DFT results

| Compound | Symmetry | Case | Theory | Remark | Result |
|---|---|---|---|---|---|
| rhombohedral Rb2O (10-11) surface | R-3m | 7.3 Å thick film | PBEsol | - | ionization potential (IP) 1.81 eV |
| L10 PtNi | P4/mmm | - | PBEsol | - | unit-cell edge length a 2.680 Å; lattice constant c 3.546 Å; mass density 16.54 g cm⁻³; average nearest-neighbor distance 2.595 Å; shortest interatomic distance 2.595 Å |
| orthorhombic CoNiCu2 (110) surface | Pmmm | 4.1 Å thick film | PBEsol | - | average DOS within approximately ±0.2 eV of the Fermi level 1.162 states/eV per atom; spin polarization near the Fermi level -65.22 %; max. atomic spin moment ms 1.768 μ_B |
| La5LuO9 | Cm | N substituting for O (site 2 of 9), 5.56% N | PBEsol | - | unit-cell edge length a 13.65 Å; lattice constant b 3.854 Å; lattice constant c 9.010 Å; doped-site bond distance d_avg, averaged over the 4 nearest neighbours 2.452 Å; change in cell volume per atom 0.302 % |
| orthorhombic Ta5Ge3 | Fmmm | neutral V(Ta) (4-fold site), 32-site supercell, μ_Ta at the Ta-rich limit | WC | doubtful: it includes the strain energy of another functional's geometry | energy of formation 1.73 eV |
| trigonal NiGa2S4 | P-3m1 | 2D slab, 2 layers thick | PBE+D2 | not the ground state | max. atomic spin moment ms 0.244 μ_B |
| Sc6InAlN8 | Pmmm | neutral N vacancy (next to 2 Al and 4 Sc), 32-atom cell, from the pure elements | SevenNet-l3i5 (machine-learned potential) | - | energy of formation 3.14 eV |
| hexagonal CaCuP (11-20) surface | P63/mmc | 4.0 Å thick film | r²SCAN | - | ionization potential (IP) 3.84 eV |